orthorhombic Mo2C (010)/tetragonal Ag4SiO4 (110) contact | r2SCAN+rVV10 with HSE06 band edges (remark: this method failed a lab check: a barrier's change between two metals on one substrate) | n-type SBH 0.496 eV | p-type SBH 1.30 eV